Simulation summary

DFT-r2SCAN predicts that the B-S pair (BAl–SN) in aluminium nitride (AlN) (in the q = +1 charge state) has a Bader charge of N (mean over 3 atoms 2.1 Å from the defect's centre) of -2.33 e, a Bader charge of Al (mean over 3 atoms 2.8 Å from the defect's centre) of 2.38 e, a Bader charge of Al (one atom 2.9 Å from the defect's centre) of 2.40 e, a Bader charge of N (one atom 3.0 Å from the defect's centre) of -2.38 e, a Bader charge of Al (mean over 3 atoms 3.1 Å from the defect's centre) of 2.40 e and a Bader charge of Al (mean over 2 atoms 3.5 Å from the defect's centre) of 2.40 e.